Calculated properties

| formula | method | distance to the nearest Cu atom (at the easiest hop's saddle) [Å] | height above the clean surface's outermost atom (at the easiest hop's saddle) [Å] | Bader charge (at the easiest hop's saddle) [e] | magnitude of its Hirshfeld spin moment (at the easiest hop's saddle) [μB] |
|---|---|---|---|---|---|
| one adsorbed Ta atom on a (110)-oriented Cu substrate compressed by 1.5% along both in-plane directions | r2SCAN+rVV10 | 2.44 | 1.04 | 0.80 | 0.65 |